When adsorbed SiHF2 on Si–Ti-terminated C54-TiSi2(131) (lattice constants ordered a < b < c) is calculated with optB88-vdW//rev-vdW-DF2 (remark: the same calculation in rev-vdW-DF2 missed its lab check), the formation energy E_f with respect to gaseous HF, SiH4 and H2 is -4.01 eV.

When RuHCl(CO)3 adspecies on the Al termination of RuAl(100) is calculated with RPBE//rev-vdW-DF2 (remark: the same calculation in rev-vdW-DF2 missed its lab check; some starts fell apart, so it may be short-lived), the reaction energy of formation from solid ruthenium and the gases CH4, H2O, HCl and H2 is 3.72 eV.